Calculated properties

With PET-OMat-S (machine-learned potential), we obtain for ordered CoCuIn₀.₅Al₀.₅ in P6̄m2 a shear modulus (VRH average) of 37.46 GPa, an aggregate Young's modulus Y (VRH) of 102.2 GPa, a C11 of 192.3 GPa, a C12 of 130.5 GPa, a C13 of 58.68 GPa and a C33 of 244.8 GPa. Calculations on YLaSi₂O₇ in C2 with MACE-MPA-0 (machine-learned potential) yield a shear modulus (VRH average) of 46.71 GPa, an aggregate Young's modulus Y (VRH) of 124.1 GPa, a Poisson's ratio (Hill) of 0.329, a vL (polycrystal) of 6.568 km s⁻¹, a transverse acoustic velocity vT in polycrystalline form of 3.319 km s⁻¹ and a Debye temperature ΘD from the average sound velocity of 458.6 K. With PET-OMAD-S (machine-learned potential), we obtain for Y₃TlZnP₄ in P4̄3m a shear modulus (VRH average) of 8.60 GPa, an aggregate Young's modulus Y (VRH) of 24.17 GPa, a C11 of 63.91 GPa, a C12 of 32.15 GPa and a C44 of 5.56 GPa. With TPSS, we obtain for AlN in F-43m a shear modulus (VRH average) of 121.2 GPa, an aggregate Young's modulus Y (VRH) of 302.6 GPa, a C11 of 287.8 GPa, a C12 of 157.1 GPa and a C44 of 183.0 GPa. When AlN (P63mc) is measured, the shear modulus is 131 GPa and the Young's modulus is 300 GPa (technical ceramic, density 3.0 g/cm3). With PET-OMAD-S (machine-learned potential), we obtain for Al2NP in R3m a shear modulus (VRH average) of 57.79 GPa, an aggregate Young's modulus Y (VRH) of 148.4 GPa, a C11 of 186.6 GPa, a C12 of 68.30 GPa, a C13 of 65.77 GPa and a C33 of 270.1 GPa. With PET-OMat-S (machine-learned potential), we obtain for CuAuSn₈ in C222 a shear modulus (VRH average) of 10.71 GPa, an aggregate Young's modulus Y (VRH) of 29.85 GPa, a Poisson's ratio (Hill) of 0.394, a vL (polycrystal) of 2.793 km s⁻¹, a transverse acoustic velocity vT in polycrystalline form of 1.167 km s⁻¹ and a Debye temperature ΘD from the average sound velocity of 133.4 K. Calculations on MnFeCo₂ in P4/mmm with PET-OMat-S (machine-learned potential) yield a shear modulus (VRH average) of 90.12 GPa, an aggregate Young's modulus Y (VRH) of 227.5 GPa, a C11 of 295.7 GPa, a C12 of 67.21 GPa, a C13 of 117.5 GPa and a C33 of 238.0 GPa. With PET-OMat-S (machine-learned potential), we obtain for ZrTaGe2 in R-3m a shear modulus (VRH average) of 42.66 GPa, an aggregate Young's modulus Y (VRH) of 115.2 GPa, a C11 of 185.2 GPa, a C12 of 80.20 GPa, a C13 of 117.5 GPa and a C33 of 150.7 GPa.